Calculated properties

| Compound | System | Theory | Remark | Result |
|---|---|---|---|---|
| CH4 on clean α-Al2O3(0001) | molecularly adsorbed at 0.73 per nm² | RPBE-D3//r²SCAN+rVV10 | - | adsorption energy, defined as E(adsorbate/surface) − E(surface) − E(free adsorbate) -0.26 eV |
| CpH adsorbed on bare Ru(0001) | molecularly adsorbed at 0.99 per nm² | r²SCAN+rVV10 | this method missed its lab check | adsorption energy, defined as E(adsorbate/surface) − E(surface) − E(free adsorbate) -2.69 eV |
| atomic H adsorbed on α-cristobalite SiO2(101) with 4.9 Cl per nm² | 0.61/nm² coverage | HSE06-D3//r²SCAN+rVV10 | not checked against measurements | adsorption energy, defined as E(adsorbate/surface) − E(surface) − E(free adsorbate) -0.03 eV; E_ads (vs. ½ H2) 2.23 eV |
| 3-hexyne adsorbed on Si(100)-(2×1), with one H on each dimer atom | molecularly adsorbed at 0.85 per nm² | r²SCAN+rVV10 | not checked against measurements; at best metastable, as a reacted form is lower in r2SCAN+rVV10 | adsorption energy, defined as E(adsorbate/surface) − E(surface) − E(free adsorbate) -0.36 eV |
| 2,2,6,6-tetramethyl-3,5-heptanedione (enol) adsorbed on amorphous HfO2 with 6.7 OH per nm² | coverage 0.42 per nm², intact | r²SCAN+rVV10 | not checked against measurements; one small patch, and a learned potential made the glass | adsorption energy, defined as E(adsorbate/surface) − E(surface) − E(free adsorbate) -1.68 eV |
| HfCp2Me2 adsorbed on β-Si3N4(0001) with 6.0 NH2 and 6.0 NH per nm² | molecularly adsorbed at 0.67 per nm² | HSE06-D3//r²SCAN+rVV10 | not checked against measurements | adsorption energy, defined as E(adsorbate/surface) − E(surface) − E(free adsorbate) -0.77 eV |
| NHNH on the (321) surface of molybdenum | - | r²SCAN+rVV10//rev-vdW-DF2 | the same calculation in rev-vdW-DF2 missed its lab check | energy of adsorption (negative = exothermic) -3.88 eV; formation energy with NH3(g) and H2(g) as reference states -0.30 eV |
| TaCl5 on clean anatase TiO2(101) | molecularly adsorbed at 0.86 per nm² | HSE06-D3//r²SCAN+rVV10 | not checked against measurements | adsorption energy, defined as E(adsorbate/surface) − E(surface) − E(free adsorbate) -2.39 eV |